DFT results

HSE gives a Ta interstitial defect in AlN (remark: a lower state may be missing; a further charge may be stable; this method missed its lab check) a highest stable charge of 5 e and a lowest stable charge of -1 e.
r2SCAN + transition-state theory with a kT/h prefactor predicts that a Si dangling bond (backed by two Si and one Ge, a model of the Pb1 centre) near the interface of SiO2 on pseudomorphic Si0.75Ge0.25(001) with the in-plane lattice constant of Si (1.0 Å into the Si0.75Ge0.25 from interface 1, total charge -1, reaction: Si-H + H in a bond of the channel → bare Si + H2) (remark: one path at one site in one model; the bonds that change differ from those named; the products have a lower arrangement; the same calculation in HSE06 missed its lab check) has a log10 of the zero-point-corrected reverse rate per second (at 125 °C) of 1.2 and a log10 of the zero-point-corrected reverse rate per second (at 400 °C) of 6.2.
GGA-PBEsol predicts that the band of the symmetric C-H stretch of CH3 bonded to N (mixed with the C-H stretch of CH2 bonded to C and N; one mode per cell) at the reacting site after the step N-H* + Hf(NEtMe)4 → N-Hf(NEtMe)3* + HNEtMe on β-Si3N4(0001) surface terminated with 6.0 NH2 and 6.0 NH per nm² (in-plane cell area of 1.5 nm²) (remark: not checked against measurements; the product may have lower forms; rough, from few k-points) has an infrared intensity (per cell, summed over both in-plane directions) of 24 km/mol.
DD-RSH-CAM gives a substitutional Zr impurity at the Sc site in Al7ScN8 in Cm, no. 8 (alloy with an ordered atomic arrangement) a distance from the Zr atom to its nearest neighbour, N (charge +1) of 2.01 Å, a displacement of the Zr atom from the lattice site (charge +1) of 0.02 Å, a distance from the Zr atom to its nearest neighbour, N (charge 0) of 2.04 Å, a displacement of the Zr atom from the lattice site (charge 0) of 0.17 Å, a distance from the Zr atom to its nearest neighbour, N (charge -1) of 2.11 Å and a displacement of the Zr atom from the lattice site (charge -1) of 0.32 Å.
ωB97M-V//r2SCAN+rVV10 gives the reaction O-[C3H9Si]* + SiH2(NEt2)2 → O-SiH2(NEt2)* + [C3H9Si]NEt2 (SiH2(NEt2)2 = bis(diethylamino)silane) at a full inhibitor layer of (dimethylamino)trimethylsilane (bound by SiMe3(NMe2) + H* → SiC3H9* + C2H7N; 0.7 per nm²) on model SiOCH: methylated a-SiO2, 2.8 Si-CH3 nm⁻², 1.4 OH nm⁻² (A = 1.45 nm² per cell) (remark: not checked against measurements; an unconfirmed saddle; one patch of a glass that a learned potential made; the slab may have a lower form) a transition-state energy (relative to the separated reactants) of 0.87 eV and an activation barrier (from the adsorbed state) of 1.73 eV.
ωB97M-V/SMD//B3LYP-D4 predicts that HF2⁻ attack on the H-rich nitride or polysilazane model cluster SiH2(NH2)-NHSiH3 in water with rupture of the Si–N bond (3 extra explicit H2O, [etchant] = 1 M, associative pathway) (remark: this method missed its lab check) has a Gibbs energy of the third intermediate relative to the separated reactants (adduct, 25 °C) of -5.6 kJ/mol and a Gibbs energy of the product complex relative to the separated reactants (25 °C) of -45.4 kJ/mol.
a collision-limit estimate on ωB97M(2)//PBE0-D3(BJ) with Lindemann falloff predicts that the gas-phase reaction cyclo[C(CH2CH3)CH2CH2CH2CH] → cyclo[C(CH2CH3)CH2CH2CHCH] + H (remark: not checked against measurements) has a log10 of an upper bound on the rate constant in s⁻¹ (300 °C, in 100 Pa of N2) of -15.6.
PBE0-D3(BJ) gives the gas-phase reaction Fe(C6H6)(cod) → Fe(C6H6) + cod (cod: 1,5-cyclooctadiene) a shortest Fe-C distance to the leaving ligand in the reactant of 2.037 Å, a longest Fe-C distance to the leaving ligand in the reactant of 2.045 Å, a total Wiberg-Mayer bond order to the leaving ligand of 2.02, a Bader charge on the leaving ligand in the reactant of -0.49 e and an electronic dissociation energy to unrelaxed fragments of 358 kJ/mol.
one-shot HSE06 on r2SCAN+rVV10 orbitals and geometries gives a free-standing (011) film of 8 cation layers cut from polar orthorhombic (Pca21) Hf0.5Zr0.5O2 (polar axis c, Hf and Zr in alternate planes, 1×2 cell, with 1 × (OH⁻ added on the positive face and H⁺ added on the negative face) per 75 Å² cell) (remark: not checked against measurements; includes the effect of the field from its faces' net charge; rough, as the bare film leaves this phase) an energy change from the bare film (per pair of charges put on the faces, taking up H2O, negative if favorable) of 0.610 eV.
optB88-vdW//r2SCAN+rVV10 gives the reaction HfCp(NMe2)3 → C11H22HfN3* + H* (by C-H scission; HfCp(NMe2)3 = (cyclopentadienyl)tris(dimethylamido)hafnium) at a full inhibitor layer of methanesulfonic acid (bound by MeSO3H → CH3SO3* + ½ H2; 5.7 per nm²), less one molecule per cell, on bare Ru(0001) slab (A = 1.57 nm² per cell) (remark: not checked against measurements; a product has no bond to the surface, and might desorb; the inhibitors move aside, over an unknown barrier) a reaction energy (from the separated reactants to the adsorbed products) of -1.28 eV.
PBE0-D3(BJ)//ωB97X-D3(BJ) predicts that the gas-phase dipolar dissociation e⁻ + RuH2(CO)3 → RuH2(CO)2⁻ + CO⁺ + e⁻ (remark: not checked against measurements) has a thermochemical threshold energy at 0 K of 14.18 eV.
rev-vdW-DF2 gives MoH2Cp adsorbed on Si-terminated Mo3Si(110) a net Bader charge on the adsorbate of -0.04 e, a work function change on adsorption (one adsorbate per 1.35 nm²) of -0.62 eV and a highest harmonic wavenumber of the adsorbate of 3163 cm-1.
r2SCAN on HSE06 geometries gives Mg on Zn's site next to a vacancy of Zn in InGaZnO4 in P2/m (Ga and Zn ordered in rows, charge -1, spin 1/2, about C1 symmetry, nucleus: In with 6 O at 2.09 to 2.24 Å, 4.73 Å from the atom with the most spin) (remark: this charge is never the stable one) a quadrupole coupling eQVzz/h of ¹¹⁵In of -190 MHz and a net spin on the atom (in its Voronoi cell) of 0.000 electrons.
r2SCAN-D4//ωB97X-D3(BJ) gives the gas-phase dissociative ionization e⁻ + BMe(OMe)2 → BMe(OMe) + OCH3⁺ (rearranged) + 2 e⁻ (remark: not checked against measurements) a thermochemical threshold energy at 0 K of 12.83 eV.
DFT-LDA gives polar orthorhombic (Pca21) Hf0.5Zr0.5O2 with Sc on 3.12% of the cation sites and P on 3.12% of the cation sites (fully relaxed, single Hf15Zr15ScPO64 SQS) (remark: not checked against measurements) a mean optical permittivity of 5.25.
PBE0-D3(BJ)//ωB97X-D3(BJ) predicts that the GeH3⁻ + NCO channel of dissociative attachment to GeH3(NCO) in the gas phase (remark: not checked against measurements) has a thermochemical threshold energy at 0 K of 2.54 eV.
ωB97M-V/SMD//B3LYP-D4 gives Ge–H oxidation in Ge(SiH3)2F–H (SiGe model cluster) by HO2⁻(aq) (3 more waters included explicitly, 1 mol dm⁻³ etchant, oxidation proceeds stepwise) (remark: this method missed its lab check) a Gibbs energy of the reactant complex relative to the separated reactants (25 °C) of 9.2 kJ/mol, a Gibbs energy of the intermediate relative to the separated reactants (adduct, 25 °C) of -19.3 kJ/mol and a Gibbs energy of the product complex relative to the separated reactants (25 °C) of -387.5 kJ/mol.
r2SCAN+rVV10 gives a surface Ru atom (bonded to 2 H, 6 Al and 4 Ru; 0.1 Å above the adsorbate-free surface's top heavy atom) beside reacted CoCp2 (split into C10H8Co (on Ru) and 2 × H (on Ru)) on clean RuAl(110) surface (1.00 nm⁻² coverage) (remark: other products may be lower) a shortest bond length Ru-H of 1.81 Å, a longest bond length Ru-H of 1.82 Å, a shortest bond length Ru-Al of 2.58 Å, a longest bond length Ru-Al of 2.64 Å, a shortest bond length Ru-Ru of 3.00 Å and a longest bond length Ru-Ru of 3.05 Å.
GGA-PBEsol gives polar orthorhombic (Pca21) Hf0.5Zr0.5O2 with La on 6.25% of the cation sites, Ga on 6.25% of the cation sites and compensating vacancies on 3.12% of the O sites (stress-free, one quasi-random Hf14Zr14La2Ga2O62 cell, single domain, axis 1 the long one and 3 along the polarization as counted from fluorite) (remark: not checked against measurements) an elastic constant C11 of 324 GPa, an elastic constant C22 of 327 GPa, an elastic constant C33 of 341 GPa, an elastic constant C23 of 120 GPa, an elastic constant C13 of 111 GPa and an elastic constant C12 of 131 GPa.
ωB97M-V/C-PCM//B3LYP-D4 gives the aqueous cleavage of the Si-N bond of Si(NH2)2F-NHSiH3 (a cluster model of silicon nitride) by water (helped by NH4⁺) (3 extra explicit H2O, [etchant] = 1 M, associative pathway) (remark: this method missed its lab check; the change with temperature is unreliable; ωB97M-V's Si-N barriers are far below those from measured etch rates) a log10 of the Eyring rate per bond in s⁻¹ (80 °C, 1 mol/L of etchant) of 3.2.
r2SCAN+rVV10//rev-vdW-DF2 predicts that CHOH* → HCO* + H* on the Si-terminated CoSi2(111) surface (remark: the same calculation in rev-vdW-DF2 missed its lab check) has an activation barrier from the adsorbed reactant of 0.74 eV.
CCSD(T)//ωB97X-D3(BJ) predicts that gaseous GaH2Br (name: bromodihydridogallium) has a vertical ionization energy of 10.50 eV.
HSE06 ΔSCF on r2SCAN+rVV10 geometries predicts that a surface Hf atom (bonded to 6 O and H; 1.6 Å below the adsorbate-free surface's top heavy atom) beside the adsorbed product of the step O-Hf(NMe2)3* → O-HfH(NMe2)2* + MeN=CH2 (earlier: Hf(NMe2)4 binds at O-H and loses NMe2 as HNMe2) on hydroxylated (-111) surface of monoclinic HfO2 with 2.3 terminal and 2.3 bridging OH groups per nm² (0.76 nm⁻² coverage) (remark: its lab check passed, but had no case like this; the product may have lower forms; less sure for a transition metal in a compound) has a core-level Hf 4f7/2 binding-energy shift (relative to the substrate's own line) of 0.03 eV.
LAK + Boltzmann transport with a constant relaxation time gives FeB-type PtY (r2SCAN-relaxed structure, b < c < a) (remark: the same calculation in r2SCAN missed its lab check on Hall coefficients for a constant mean free path; a component's sign depends on the scattering that is assumed) an ordinary weak-field Hall coefficient at 295 K (negative if electron-like) (field along a) of 1.90 ×10⁻¹⁰ m³/C, an ordinary weak-field Hall coefficient at 295 K (negative if electron-like) (field along b) of -0.270 ×10⁻¹⁰ m³/C, an ordinary weak-field Hall coefficient at 295 K (negative if electron-like) (field along c) of 1.54 ×10⁻¹⁰ m³/C and an ordinary weak-field Hall coefficient at 295 K (negative if electron-like) (averaged over directions) of 1.06 ×10⁻¹⁰ m³/C.
ωB97X-D3(BJ) gives gaseous Zn(OAc)2⁻ (doublet, anion of: bis(acetato)zinc) a zero-point energy of 2.749 eV.
RPBE on rescaled r2SCAN geometries gives an unsupported (111) film with a thickness of 3.11 nm, made of NiSi2 in Fm-3m, no. 225 (atomic layers: 30, termination: Si on Ni (both faces), unrelaxed first interlayer spacing: 0.78 Å, temperature: 300 K, current direction: [1-21]) (remark: not checked against measurements) a ballistic conductance per width of 19.9 G₀/nm, a ballistic conductance per cross-sectional area of 0.488 ×10¹⁵ S/m², a ratio to the bulk's ballistic conductance per area of 0.787 and a ratio to the bulk's conductivity (at the same constant relaxation time) of 0.652.
ωB97M-V/C-PCM//B3LYP-D4 gives water attack facilitated by H3PO4(aq) on the SiN_x model cluster Si(NH2)F2-NH2 with rupture of the Si–N bond (3 extra explicit H2O, [etchant] = 1 M, associative pathway) (remark: this method missed its lab check) a Gibbs energy of the seventh transition state relative to the separated reactants (Si-N breaks, 25 °C) of -24.7 kJ/mol and a Gibbs energy of the product complex relative to the separated reactants (25 °C) of -84.4 kJ/mol.
r2SCAN+rVV10 gives the reaction Y-O + H2O → Y-OH + H-O of one molecule with one Y-O bond in amorphous Y2Si2O7 (at one 2.31 Å bond picked as typical, with the attacked Y bonded to 7 O, and the leaving O to 1 Si and 2 Y at angles of 87° and 127° to the bond) (remark: a learned potential made the glass; other bonds change too; the attacked bond doesn't fully break) a zero-point correction to the reaction energy (from the free gas and the empty glass) of 0.06 eV.
PBE0-D3(BJ) predicts that gaseous PbBr3 has a dipole moment of 2.05 D, a HOMO energy of -7.75 eV, a computed HOMO-LUMO gap of 2.06 eV, a zero-point energy of 4.4 kJ/mol, a standard entropy at 298 K of 389 J/(mol K) and a harmonic wavenumber of the strongest infrared band of 204 cm-1.
HSE06 (partly with r2SCAN force constants) + T-matrix and Boltzmann transport predicts that a B interstitial defect in 4H-SiC (4H, q = +3, n_def = 1×10²⁰ cm⁻³, without phonon-carrier scattering, isotropic average) (remark: the same calculation in r2SCAN missed its lab check on dopants that give free carriers; the defect's scattering is probably a little low; from a small supercell, whose images affect the defect strongly) has a lattice thermal conductivity at 300 K (with only the defect's force-constant change, as if it had no mass) of 349 W/(m K).
HSE gives a substitutional Cu impurity at the Ti site in anatase TiO2 (charge +1, spin 2, about Cs symmetry, nucleus: Ti with 6 O at 1.84 to 2.28 Å, 3.32 Å from the atom with the most spin) (remark: hardly checked against measurements for such a metal; a lower, rearranged state exists) an isotropic ⁴⁷Ti hyperfine coupling a of 1.74 MHz and an axial ⁴⁷Ti hyperfine coupling b (A∥ = a + 2b) of 0.07 MHz.
rev-vdW-DF2 gives a 6-atom Mn cluster on monolayer WS2 (lowest form found, unreacted with the surface) (remark: the same calculation in r2SCAN+rVV10 missed its lab check) a binding energy per atom against isolated adatoms (positive if bound) of 1.36 eV, an energy to detach one atom as an isolated adatom of 2.14 eV, a binding energy per atom against free atoms (positive if bound) of 1.99 eV and an energy to split into adsorbed clusters of 3 and 3 atoms of 2.53 eV.